DFT results

Compound; Symmetry; Case; Functional; Result; observed
tetragonal ErCuAs2; P4/nmm, no. 129; -; r2SCAN; "density 8.67 g/cm³; energy above competing phases -19 meV/atom; states at Fermi level 0.19 per eV per atom"; -
monoclinic CuSe2O5 (copper(II) diselenite); C2/c, no. 15; -; r2SCAN+rVV10; "density 4.18 g/cm³; energy above competing phases 35 meV/atom; cohesive energy 3.75 eV/atom"; -
cubic CaSn3Se4; Pm-3m, no. 221; -; r2SCAN+rVV10; "density 5.53 g/cm³; energy above competing phases 28 meV/atom; cohesive energy 3.82 eV/atom; states at Fermi level 0.01 per eV per atom"; -
tetragonal Cs5Pt4Tl; P-42m, no. 111; -; r2SCAN; "density 5.30 g/cm³; energy above competing phases 429 meV/atom; cohesive energy 2.61 eV/atom"; -
AcPaO4; C2/m; -; r2SCAN; "density 9.68 g/cm³; cohesive energy 7.43 eV/atom"; -
rhombohedral TlCrS2; R3m, no. 160; -; r2SCAN; "density 6.61 g/cm³; energy above competing phases 244 meV/atom; cohesive energy 3.48 eV/atom; states at Fermi level 0.33 per eV per atom"; -
rhombohedral BaSrBi2O6; R3, no. 146; -; r2SCAN; "density 7.57 g/cm³; energy above competing phases 20 meV/atom; cohesive energy 4.52 eV/atom"; -
trigonal Cs2NaLaAs2; P3m1, no. 156; -; r2SCAN; "density 3.72 g/cm³; energy above competing phases 136 meV/atom; cohesive energy 2.82 eV/atom; states at Fermi level 0.04 per eV per atom"; -
orthorhombic CsNaPtAs2; Cmcm, no. 63; -; r2SCAN+rVV10; "density 6.25 g/cm³; cohesive energy 3.43 eV/atom"; -
trigonal Zr3O5(SO4); P-3, no. 147; -; r2SCAN+rVV10; "density 4.25 g/cm³; energy above competing phases 40 meV/atom; cohesive energy 6.63 eV/atom"; -
hexagonal KFeH3; P6_3/mmc, no. 194; ISPIN = 1; PBE; "density 2.61 g/cm³; cohesive energy 2.60 eV/atom"; -
orthorhombic Ag2S (silver(I) sulfide); Cmcm, no. 63; -; r2SCAN; "density 6.73 g/cm³; energy above competing phases -46 meV/atom; cohesive energy 3.02 eV/atom"; "Ag2S (P21/c): cohesive energy = 3.03 eV per atom (heats of formation); Ag2S (phase not stated): density = 7.1 g/cm³ (argentite or acanthite, polymorph not distinguished)"
cubic Rb2NaTlF6; Fm-3m, no. 225; -; r2SCAN; "density 5.00 g/cm³; energy above competing phases -41 meV/atom; cohesive energy 3.67 eV/atom"; -
cubic RhBe; Pm-3m, no. 221; -; r2SCAN; "density 8.80 g/cm³; cohesive energy 5.25 eV/atom; states at Fermi level 0.62 per eV per atom"; density = 9.036 g/cm³ (X-ray density)
orthorhombic SmSI; Pmmn, no. 59; -; PBE; density 4.18 g/cm³; SmSI (rhombohedral, R-3m): density = 5.28 g/cm³ (X-ray density)
tetragonal NaHoF4 (sodium holmium tetrafluoride); P4/mmm, no. 123; -; r2SCAN+rVV10; density 5.79 g/cm³; -
U2W; P6/mmm; -; PBE; "density 19.56 g/cm³; energy above competing phases 87 meV/atom; cohesive energy 6.89 eV/atom; states at Fermi level 1.59 per eV per atom"; -
tetragonal SmCd2Ga2; I4/mmm, no. 139; -; r2SCAN; "density 8.00 g/cm³; energy above competing phases 17 meV/atom; states at Fermi level 0.22 per eV per atom"; -
orthorhombic WCr2MnB4; Imm2, no. 44; ISPIN = 1; PBE; "density 9.03 g/cm³; cohesive energy 6.12 eV/atom; states at Fermi level 0.93 per eV per atom"; -
MgZn2-type ScRe2; -; -; r2SCAN; "density 13.48 g/cm³; energy above competing phases -175 meV/atom; cohesive energy 6.75 eV/atom; states at Fermi level 0.66 per eV per atom"; -
monoclinic Sr2Au(PO4)2; C2/m, no. 12; -; r2SCAN; "density 4.81 g/cm³; energy above competing phases 49 meV/atom; cohesive energy 5.34 eV/atom"; -
triclinic PbBiFeS4; P-1, no. 2; -; r2SCAN; "density 5.55 g/cm³; energy above competing phases 27 meV/atom; cohesive energy 3.59 eV/atom"; -
monoclinic Rh9Sb10; C2/m, no. 12; -; PBE; "density 9.22 g/cm³; energy above competing phases 34 meV/atom; cohesive energy 4.56 eV/atom; states at Fermi level 0.50 per eV per atom"; -
MoPoCl2; Cm; -; r2SCAN+U+rVV10; density 5.51 g/cm³; -